Computed values

Formula & Case & Theory & Remark & Bulk-referenced ionization potential (average of the two surfaces) [eV] \\
\hline
unsupported (-111) nanosheet comprising 5 cationic layers of m-HfO$_{2}$ (P21/c) & 1×2 cell, bare & one-shot HSE06 on r2SCAN+rVV10 orbitals and geometries & this method missed its lab check; the k-mesh can miss a band edge & 8.02 \\